DFT results

Hf3S4Te2 (space group C2/m), niobium at the hafnium position (5-fold site), 1 in 9; r2SCAN+rVV10 (remark: doubtful: it includes the strain energy of another functional's geometry); ΔE_sub 2.45 eV
Ni2AuGa (space group P4/mmm), Ge substituting for Ga, 1 in 8; r2SCAN+SOC (remark: doubtful: it includes the strain energy of another functional's geometry); ΔE_sub 0.54 eV
LaRhPdGa2 (space group I-4m2), germanium at the gallium position, 1 in 10; PBEsol; ΔE_sub -0.22 eV
Y2CuGa (space group P4/mmm), mercury at the gallium position, 1 in 8; PBEsol; ΔE_sub 0.20 eV
Sr2HgO2Br2 (space group C2/m), zinc at the mercury position, 1 in 4; HSE06; ΔE_sub -1.53 eV
Pd2Si (palladium silicide) (space group P31m), platinum at the palladium position (4-fold site), 1 in 18; HSE06; ΔE_sub -0.14 eV
CsYZnTe3 (space group Cmcm), As substituting for Te (6-fold site), 1 in 18; PET-OMat-S (machine-learned potential); ΔE_sub 1.43 eV
MgInSiN3 (space group Cc), aluminum at the silicon position, 1 in 8; LDA (remark: doubtful: it includes the strain energy of another functional's geometry); ΔE_sub 2.14 eV
wurtz-stannite Ag2CdSnS4, lead at the silver position, 1 in 8; r2SCAN+SOC (remark: doubtful: it includes the strain energy of another functional's geometry); ΔE_sub 0.85 eV
wolframite-type MgMoO4 (space group P2/c), Pd substituting for Mo, 1 in 4; r2SCAN; ΔE_sub 9.44 eV
Ti3Zn3N (space group Fd-3m), Zr substituting for Ti, 1 in 12; PET-OMat-S (machine-learned potential); ΔE_sub 0.05 eV
TiSi4C5 (space group Cm), P substituting for Si (site 4 of 4), 1 in 12; r2SCAN; ΔE_sub 1.18 eV
HfPdAgIn (space group F-43m), Zn substituting for In, 1 in 8; r2SCAN+SOC (remark: doubtful); ΔE_sub 0.34 eV
Sc4Os7Ge6 (space group Im-3m), Ta substituting for Sc, 1 in 8; SOGGA; ΔE_sub 0.81 eV
MnFe2Al (space group I4/mmm), Mg substituting for Mn, 1 in 8; PET-OMat-S (machine-learned potential); ΔE_sub 1.13 eV
ZnCrNiO4 (space group Imma), fluorine at the oxygen position (next to 1 Cr, 2 Ni and 1 Zn), 1 in 16; HSE06 (remark: doubtful: the cell isn't fully relaxed); ΔE_sub -1.67 eV
Ca2Pd3AuSi4 (space group P-4m2), copper at the gold position, 1 in 4; PET-OMat-S (machine-learned potential); ΔE_sub 0.27 eV
ordered SnS1.5Se0.5 (space group P3m1), aluminum at the tin position (next to 6 S), 1 in 8; r2SCAN+D3(BJ); ΔE_sub -0.40 eV
AuAg2In (space group I4/mmm), lead at the silver position, 1 in 18; PET-OMat-S (machine-learned potential); ΔE_sub 0.67 eV
Mn2IrN (space group P-6m2), zinc at the manganese position, 1 in 18; SevenNet-l3i5 (machine-learned potential); ΔE_sub 0.72 eV
ordered GaP0.25As0.5Sb0.25 (space group P3m1), tellurium at the antimony position (site 1 of 2), 1 in 6; r2SCAN+SOC (remark: doubtful: it includes the strain energy of another functional's geometry); ΔE_sub 0.48 eV
TaNbP2 (space group Pc), Si substituting for P (next to 1 Nb and 5 Ta), 1 in 16; SevenNet-0 (machine-learned potential); ΔE_sub 0.91 eV
Heusler TiCu2Al, chromium at the titanium position, 1 in 8; PBEsol; ΔE_sub 1.70 eV
BaPt2Zn4 (space group P4_2/mnm), iridium at the platinum position, 1 in 8; HSE06; ΔE_sub 1.27 eV
Cu3PS2Se2 (space group Pmn2_1), iodine at the selenium position (site 1 of 2), 1 in 8; r2SCAN; ΔE_sub 1.06 eV
Rb2SrCdAs2 (space group P-4m2), lithium at the cadmium position, 1 in 4; PET-OMat-S (machine-learned potential); ΔE_sub 0.14 eV
Mg2SeTe (space group Cm), As substituting for Se (site 2 of 2), 1 in 12; PET-OMat-S+D3(BJ) (machine-learned potential); ΔE_sub 2.18 eV
Ge6Si3C (space group I-4m2), tin at the carbon position, 1 in 5; HSE06; ΔE_sub -3.19 eV
La3RhIn3Si2 (space group P31m), Pb substituting for In, 1 in 9; PET-OMat-S (machine-learned potential); ΔE_sub 0.45 eV
ordered TaW0.75Mo0.25 (space group Pmmm), niobium at the tantalum position (next to 4 Mo and 4 W), 1 in 16; HSE06; ΔE_sub 0.13 eV
TiNbSi (space group P31m), Mg substituting for Ti, 1 in 9; optB88-vdW (remark: doubtful: it includes the strain energy of another functional's geometry); ΔE_sub 1.06 eV
ZnIn2SnO6 (space group R3), Sb substituting for Sn, 1 in 7; HSE06 (remark: doubtful: it includes the strain energy of another functional's geometry); ΔE_sub 1.46 eV